tetragonal Cd2InNaS4 (I-42m, tetragonal), (100)-oriented surface, 12.1 Å film | hybrid DFT (HSE06) | avg. NN distance rNN 2.481 angstrom | z_max − z_min of the slab's atomic positions 12.02 angstrom | smallest interatomic separation 2.391 angstrom
tetragonal CoO6Sr2Tc (I4/m, tetragonal), (100)-oriented surface, 10.9 Å film | DFT (r2SCAN) (remark: not the ground state) | avg. NN distance rNN 1.982 angstrom | z_max − z_min of the slab's atomic positions 11.10 angstrom | smallest interatomic separation 1.711 angstrom
Ta3Ru4Al (P4/mmm), (110) surface, 10.8 Å film | DFT (r2SCAN) | avg. NN distance rNN 2.616 angstrom | z_max − z_min of the slab's atomic positions 8.992 angstrom | smallest interatomic separation 2.479 angstrom
rhombohedral AuNiPd2 (R-3m, rhombohedral), (10-10)-oriented surface, 4.0 Å film | DFT (r2SCAN) | avg. NN distance rNN 2.555 angstrom | z_max − z_min of the slab's atomic positions 3.158 angstrom | smallest interatomic separation 2.411 angstrom
trigonal CGePb (P-3m1, trigonal), (11-20)-oriented surface, 7.7 Å film | DFT (r2SCAN) | avg. NN distance rNN 2.006 angstrom | z_max − z_min of the slab's atomic positions 6.048 angstrom | smallest interatomic separation 1.829 angstrom
Y6In2N (Fm-3m), (111) surface, 11.1 Å film | DFT (r2SCAN) | avg. NN distance rNN 2.602 angstrom | z_max − z_min of the slab's atomic positions 8.553 angstrom | smallest interatomic separation 2.343 angstrom
tetragonal AuGe2Zr2 (P4/mbm, tetragonal), (100)-oriented surface, 13.6 Å film | DFT (r2SCAN) | avg. NN distance rNN 2.622 angstrom | z_max − z_min of the slab's atomic positions 12.28 angstrom | smallest interatomic separation 2.468 angstrom
hexagonal Au3Rh2Y3 (P-62m, hexagonal), (10-10)-oriented surface, 6.2 Å film | DFT (r2SCAN) | avg. NN distance rNN 2.788 angstrom | z_max − z_min of the slab's atomic positions 4.637 angstrom | smallest interatomic separation 2.764 angstrom